Compound	Space group	Functional	Remark	Excess enthalpy over a mechanical mixture of R3 Ba3Y4O9 and R3 Ba3La4O9 [meV atom⁻¹]
Y2La2Ba3O9	R3, rhombohedral	DFT-HSE06	doubtful: it includes the strain energy of another functional's geometry	-6.246
YLa3Ba3O9	R3, rhombohedral	HISS+SOC	doubtful: it includes the strain energy of another functional's geometry	18.89